DFT results

tetragonal Sc₃AlN₄ (space group I4/mmm, No. 139), under biaxial strain of +0.5% in the (001) plane
functional: MACE-MPA-0 (machine-learned potential)
strain energy E_s: 0.682 meV atom⁻¹
half-trace of the in-plane stress tensor (compression negative): 2.002 GPa

cristobalite-type BAsO₄ (space group I-4, No. 82), +1.5% biaxial strain in (001), no Poisson relaxation
functional: DFT-r2SCAN
strain energy E_s: 1.097 meV atom⁻¹
half-trace of the in-plane stress tensor (compression negative): 1.585 GPa

beta-Li₃Sb, ε = +1% along [111], all other strain components zero
functional: vdW-DF-cx
strain energy E_s: 1.155 meV atom⁻¹
stress along the uniaxial loading direction (positive for tension): 0.879 GPa

ZnSe, +1.5% biaxial strain in (001), no Poisson relaxation
functional: PET-MAD-S 1.6 (machine-learned potential)
strain energy E_s: 4.181 meV atom⁻¹
half-trace of the in-plane stress tensor (compression negative): 1.891 GPa